Simulation summary

## Ti2N (P42/mnm), Br trapped at a vacancy of N, Br next to 6 Ti
r²SCAN results
Bader charge of Br: -1.51 e
Bader volume of Br: 20.3 Å³

## Br-covered Si(100)-p(2×1) with all dimers doubly occupied (one Br per dimer Si), surface Br atom (bonded to Al of the adsorbate; 2.7 Å above the adsorbate-free surface's top heavy atom) beside reacted AlMe3 (split into C2H6AlBr (with Br from the slab, with no bond to the surface) and CH3 (on Si)), surface concentration Γ = 0.85 nm⁻²
r2SCAN on r2SCAN+rVV10 geometries results
remark: other products may be lower
Bader charge of Br (ground state): -0.79 e
Bader charge of Br (with the core hole, counting its charge): 0.02 e